Computed values

When bismuth fluoride (BiF4) [No. 141] is calculated with HSE06, the theoretical band gap in the presence of spin-orbit coupling is 0.00 eV.